hexagonal As2 Cd1 Rb2 Zn1 (space group P6̄m2, no. 187) was studied in HSE06 hybrid DFT, where its E_form equals -0.47 eV/atom. tetragonal Ag1 Mg2 Ni1 (space group P4/mmm, no. 123) was studied in r2SCAN meta-GGA, where its E_form equals -0.15 eV/atom. hexagonal In1 Pt1 Sc1 (space group P6̄2m, no. 189) was studied in vdW-DF-cx (remark: doubtful: it includes the strain energy of another functional's geometry), where its E_form equals -0.92 eV/atom. Tl4InBr3I2 (space group C2/m) was studied in rev-vdW-DF2, where its E_form equals -0.94 eV/atom. monoclinic Al1 As2 Bi1 Ga3 P1 (space group Pm, no. 6) was studied in r2SCAN meta-GGA, where its E_form equals -0.35 eV/atom. Within r2SCAN meta-GGA, cubic Ga1 Li1 Nb1 Rh1 (space group F4̄3m, no. 216) is found to have an E_form of -0.59 eV/atom. Within PET-MAD-S 1.6 (machine-learned potential), orthorhombic Mg1 Si4 Y2 Zn3 (space group Fmmm, no. 69) is found to have an E_form of -0.40 eV/atom. tetragonal As2 Ba1 Ru1 Ta1 (space group I4̄m2, no. 119) was studied in mBEEF, where its E_form equals -0.73 eV/atom. Sc2TiMnAu8 (space group I4/mmm) was studied in DFT (PBEsol), where its E_form equals -0.56 eV/atom. Within mBEEF, rhombohedral C1 Ta1 Zr1 (space group R3m, no. 160) (remark: doubtful: it includes the strain energy of another functional's geometry) is found to have an E_form of -0.56 eV/atom. Within SOGGA11, In3GaBi4 (space group I-42m) is found to have an E_form of 0.15 eV/atom. tetragonal Hg3 Pb1 S4 (space group I4̄2m, no. 121) was studied in PET-MAD-S 1.6 (machine-learned potential), where its E_form equals -0.27 eV/atom. Within PET-OMat-S (machine-learned potential), cubic Ni1 V1 (space group Pm3̄m, no. 221) is found to have an E_form of 0.01 eV/atom. cubic O1 Ti4 (space group Pm3̄m, no. 221) was studied in DFT (PBEsol), where its E_form equals -1.18 eV/atom. Within revTPSS, HfTiSnO6 (space group P312) is found to have an E_form of -2.66 eV/atom. Within DFT (PBEsol), tetragonal Au3 Y4 Zn1 (space group P4/mmm, no. 123) is found to have an E_form of -0.75 eV/atom. Within SCAN, monoclinic Ga1 P1 S2 Se2 (space group C2, no. 5) (remark: doubtful: it includes the strain energy of another functional's geometry) is found to have an E_form of -0.42 eV/atom. cubic Cu2 Ga1 Ti1 (space group F4̄3m, no. 216) was studied in DFT (PBEsol), where its E_form equals -0.22 eV/atom. Within PBEsol+D3(BJ), orthorhombic Cd1 Hg2 Se3 (space group Cmc2₁, no. 36) (remark: doubtful: it includes the strain energy of another functional's geometry) is found to have an E_form of -0.25 eV/atom. trigonal Al2 C4 Mo3 Ta3 (space group P3m1, no. 156) was studied in MS1 (remark: doubtful: it includes the strain energy of another functional's geometry), where its E_form equals -0.15 eV/atom. K2H2Te (space group C2/c) was studied in r2SCAN meta-GGA, where its E_form equals -0.74 eV/atom. Within RPA@r²SCAN, cubic Nb1 O3 Pb1 (space group Pm3̄m, no. 221) (remark: doubtful: it includes the strain energy of another functional's geometry) is found to have an E_form of -2.12 eV/atom. Within revTPSS, tetragonal Au1 Pt2 Sc3 (space group P4/mmm, no. 123) (remark: doubtful: it includes the strain energy of another functional's geometry) is found to have an E_form of -1.04 eV/atom. Within DFT (PBEsol), triclinic Cu1 Ga2 Li1 S1 Se3 (space group P1, no. 1) is found to have an E_form of -0.71 eV/atom.